Crystal  Case  Theory  Remark  Result
a free-standing (011) film of 5 cation layers cut from polar orthorhombic (Pmn21) HfO2  indexed on a 3.4 × 5.1 × 3.8 Å cell, with 2 × (O replaced by 2 F) on each face per 43 Å² cell, faces named by its polarization as cut  r2SCAN on r2SCAN+rVV10 geometries  not checked against measurements; the film left that phase as it relaxed, and what it became depends on the search; rough, as the bare film leaves this phase  energy change from the bare film (per O replaced by 2 F, taking up HF and giving off H2O, negative if favorable) -1.893 eV
free-standing ZrO2 slab (parent phase: antipolar orthorhombic Pbca, orientation: (010), cation layers: 6)  indexed on a 10.1 × 5.3 × 5.1 Å cell, with 2 H2O taken up on each face per 51 Å² cell  r2SCAN+rVV10  this method missed its lab check; the bare film is only metastable  energy change from the bare film (per H2O taken up, negative if favorable) -2.286 eV
vacuum-separated Hf0.5Zr0.5O2 (011) slab containing 8 cation planes and constructed from the non-centrosymmetric orthorhombic structure (space group Pca2_1)  polar axis c, Hf and Zr in alternate planes, with 1 H2O taken up on each face and 1 × (H⁺ taken off on the positive face and H⁺ added on the negative face) per 37 Å² cell  LDA on r2SCAN+rVV10 geometries  not checked against measurements; the bare film is only metastable  energy change from the bare film (per cell, taking up H2O, negative if favorable) -4.917 eV